Computed values

| compound | system | functional | remark | energetically favored charge state with EF at the top of the valence band of monolayer WSe2 [e] | thermodynamically stable charge state q at EF = Ec of monolayer WSe2 [e] |
|---|---|---|---|---|---|
| extra hydrogen atom in an interstitial position near the boundary between Al2O3 (amorphous) and WSe2 (monolayer) | 0.4 Å into the monolayer WSe2 from interface 2, bonded to 1 O at charge +1, bonded to 1 Al at charge -1 | HISS | one site in one model; shallow levels aren't counted; includes a wider rearrangement of the stack; its depth differs with its charge | 1 | -1 |